Simulation summary

formula	system	functional	remark	Bader charge on the attacked Hf atom [e]	q_Bader(leaving O) [e]	Bader charge on the Br atom of the molecule [e]	Bader charge q(H) of the transferred atom [e]
vitreous HfSiO4	reaction Hf-O + HBr → Hf-Br + H-O of one molecule with one Hf-O bond, at one 2.02 Å bond picked as typical, with the attacked Hf bonded to 6 O, and the leaving O to 3 Hf at angles of 113° and 147° to the bond, in the product	r²SCAN+rVV10	a learned potential made the glass; other bonds change too; the molecule splits at another bond first; the attacked bond doesn't fully break	2.63	-1.35	-0.59	0.64